Calculations on monoclinic GaCoSc2Ge [C2/m, monoclinic] with r2SCAN yield an average nearest-neighbor distance at the 9-coordinate Ga site of 2.718 Å.